With GLLB-SC, we obtain for GaAlN2 [Pmn21] (-1.5% biaxial strain in the (100) plane) a theoretical electronic band gap of 4.88 eV.